Calculated properties

bismuth copper fluoride (BiCu2F8) [I222] / r²SCAN+U / bismuth electric field gradient (Vzz): 13.0 ×10²¹ V/m² / quadrupole asymmetry parameter for bismuth: 0.99 / magnitude of the Bi quadrupole coupling constant: 133 MHz / highest nuclear quadrupole resonance frequency of bismuth: 20.3 MHz / copper electric field gradient (Vzz): -19.4 ×10²¹ V/m² / quadrupole asymmetry parameter for copper: 0.05
potassium yttrium gallium iodide (K2YGaI6) [R3] / r²SCAN+rVV10 / yttrium electric field gradient (Vzz): 0.21 ×10²¹ V/m² / quadrupole asymmetry parameter for yttrium: 0.00 / gallium electric field gradient (Vzz): 0.38 ×10²¹ V/m² / quadrupole asymmetry parameter for gallium: 0.00 / magnitude of the Ga quadrupole coupling constant: 1.58 MHz / highest nuclear quadrupole resonance frequency of gallium: 0.792 MHz
EuCr2B6 [Immm] / r2SCAN meta-GGA / europium electric field gradient (Vzz): -10.6 ×10²¹ V/m² / quadrupole asymmetry parameter for europium: 0.92 / magnitude of the Eu quadrupole coupling constant: 231 MHz / highest nuclear quadrupole resonance frequency of europium: 62.0 MHz / chromium electric field gradient (Vzz): 4.84 ×10²¹ V/m² / quadrupole asymmetry parameter for chromium: 0.64
SrZrSe3 [Pnma] / r²SCAN+rVV10 / strontium electric field gradient (Vzz): 1.08 ×10²¹ V/m² / quadrupole asymmetry parameter for strontium: 0.57 / magnitude of the Sr quadrupole coupling constant: 7.93 MHz / highest nuclear quadrupole resonance frequency of strontium: 1.29 MHz / zirconium electric field gradient (Vzz): -3.80 ×10²¹ V/m² / quadrupole asymmetry parameter for zirconium: 0.45